Computed values

[r2SCAN] amorphous InGaZnO4 (cooled at 3 K/ps), O atom (bonded to 2 In and 1 Zn; 2.00 Å from the defect) at interstitial H (charge -1; as a hydroxyl; nearest metals Ga at 2.4 Å, In at 2.4 Å, Zn at 2.4 Å, In at 2.7 Å and Ga at 3.4 Å) (remark: not checked against measurements; a learned potential made the glass; metals trap two of the electrons, and in HSE06 such forms are almost never as stable as charge +1; includes a lasting rearrangement of the glass; without the cell's charged background, about 0.2 eV higher per unit of positive charge; with the core hole its sign may differ): initial-state chemical shift of the O 1s binding energy from its mean in the defect-free film = -0.30 eV, defect-induced initial-state shift in the O 1s binding energy of the same atom = -0.43 eV